Calculated properties

In2PSb [P-4m2, No. 115]
functional: hybrid DFT (HSE06)
remark: doubtful: it includes the strain energy of another functional's geometry
formation energy: 0.2 eV/atom

CdSn2S3 [Cmmm, No. 65], Cmmm order
functional: DFT-PBEsol
longitudinal wave velocity of the polycrystalline aggregate: 4.382 km/s
isotropic aggregate VS: 2.331 km/s
θD from elastic constants: 275.6 K

PbMn3 [Pm-3m, No. 221]
functional: DFT-PBEsol
remark: not the ground state; without LO-TO splitting
maximum zone-center phonon frequency (no LO-TO splitting): 245 cm^-1

Mg3P2 [C2/m, No. 12]
functional: DFT-PBEsol
computed minimum direct band gap: 1.725 eV
expt.: Mg3P2 (Ia-3): band gap 1.6 eV (approximate value)

CaGe2P2 [R-3m, No. 166], +1.6% biaxial strain in the (0001) plane
functional: PET-MAD-S 1.6 (machine-learned potential)
E_strain: 4.095 meV atom⁻¹
mean in-plane stress (negative in compression): 1.917 GPa

W2InCuO8 [C2/c, No. 15]
functional: DFT-PBEsol
harmonic average of the effective mass of holes over crystal directions: 1.635 m0

Pt2La2SiGe3 [Amm2, No. 38], +1.5% uniaxial strain along [001]
functional: DFT (r2SCAN)
electronic DOS in a window of about ±0.2 eV centered on the Fermi energy: 0.337 states/eV per atom
uniaxial stress (+ tensile, − compressive): 1.667 GPa

PdPt7 [Fm-3m, No. 225]
functional: revTPSS
electronic DOS in a window of about ±0.2 eV centered on the Fermi energy: 1.879 states/eV per atom